With r2SCAN meta-GGA, we obtain for TiV6W (space group Amm2) an elastic stiffness constant C44 of 53.6 GPa, an elastic stiffness constant C55 of 48.5 GPa and an elastic stiffness constant C66 of 67.5 GPa.

Calculations on La14ScMg (space group P4/mmm) with r2SCAN meta-GGA yield a Mg quadrupolar coupling constant CQ (absolute value) of 0.243 MHz and a highest Mg NQR frequency of 0.073 MHz.

With r²SCAN+U, we obtain for triclinic TlMn₂SnO₆ (space group P1) a mean atoms-in-molecules (AIM) charge on Tl of 1.60 e, a mean atoms-in-molecules (AIM) charge on Mn of 1.69 e, a mean atoms-in-molecules (AIM) charge on Sn of 2.52 e and a mean atoms-in-molecules (AIM) charge on O of -1.25 e.

Calculations on hexagonal ScHTe (space group P-6m2) with r2SCAN meta-GGA yield a hole effective mass in the ab plane of 0.11 mₑ and an effective mass of holes in the c direction of 0.80 mₑ.